Simulation summary

formula & symmetry & case & functional & remark & axial ⁹¹Zr hyperfine coupling b (A∥ = a + 2b) [MHz] \\
\hline
HfZrO4 (HZO) & Pc & complex of an aluminum dopant on a hafnium site and a fluorine dopant on an oxygen site, polar orthorhombic phase, Hf and Zr in alternate (001) planes, charge -1, spin 1/2, on the O site with 2 Hf and 1 Zr at a mean 2.11 Å, about C1 symmetry, nucleus: Zr with 7 O at 2.07 to 2.26 Å, 3.52 Å from the atom with the most spin & DD-PBE0 on HSE06 geometries & hardly checked against measurements for such a metal; the orbital term is left out, and may be large; the isotropic part lacks core polarization & 1.27 \\
monoclinic zirconia & - & complex of a nitrogen dopant on an oxygen site and a nitrogen dopant on an oxygen site, charge -1, spin 1/2, on the O site with 4 Zr at a mean 2.21 Å and the O site with 4 Zr at a mean 2.21 Å, about Ci symmetry, nucleus: Zr with 5 O at 2.07 to 2.30 Å and 2 N at 2.12 to 2.26 Å, 2.12 Å from the atom with the most spin, mean of 2 alike & PBEsol on HSE06 geometries & this charge is never the stable one; the isotropic part lacks core polarization & -3.30 \\